First-principles data

MACE-MPA-0 (machine-learned potential) predicts that NiPtRhW (I-4m2) has a modulus of rigidity (Hill average) of 125.0 GPa, an aggregate Young's modulus Y (VRH) of 328.0 GPa, a C<sub>11</sub> of 404.7 GPa, a C<sub>12</sub> of 257.2 GPa, a C<sub>13</sub> of 216.3 GPa and a C<sub>33</sub> of 435.7 GPa.

r²SCAN predicts that Y replacing Mg (Y<sub>Mg</sub>) in Zn<sub>2</sub>CdMg<sub>2</sub>O<sub>5</sub> (I-4m2) (substituted fraction x = 1/10) has a unit cell dimension a of 3.318 angstrom, a lattice parameter c of 23.38 angstrom, an average distance from the dopant site to its 4 nearest neighbors of 2.144 angstrom and a lattice volume change on a per-atom basis of 2.124 %.

PET-MAD-S 1.6 (machine-learned potential) gives the (0001) surface plane of SnAg<sub>3</sub> (P6<sub>3</sub>/mmc) (7.1 Å slab) a γ<sub>surf</sub> of 0.72 J m-2.

r2SCAN+rVV10 predicts that the (010) surface plane of Ru<sub>3</sub>TiSc<sub>2</sub>Si<sub>3</sub> (Amm2) (5.8 Å slab) has a mean density of states in a window of roughly ±0.2 eV centred on E<sub>F</sub> of 0.785 states/eV per atom.